DFT results

compound; symmetry; system; theory; remark; result
Hf4Mn; I4/m; -; DFT (PBEsol); -; ΔEf -0.1 eV/atom
Au2I4BrCl; Pm, #6; -; PBEsol+D3; -; directional harmonic mean hole mass ⟨1/mh*⟩⁻¹ 0.765 m₀
Mn2Rh5Cu; I4/mmm; at 16 GPa; r2SCAN-L; not the ground state; "N(E) within ~0.4 eV of EF 1.131 states/eV per atom; largest single-site spin moment (m_max) 3.048 μ_B"
Y5CSe4; I4/m, #87; -; SevenNet-0 (machine-learned potential); -; wavenumber of the lowest-lying optical phonon at the Brillouin zone centre (negative if imaginary) -94.84 1/cm